compound, space group, theory, magnetization M [μ_B/atom]
CrNb4S8, P63/mmc, DFT (r2SCAN), 0.0
zircon-type yttrium chromate(V), -, DFT (r2SCAN), 0.2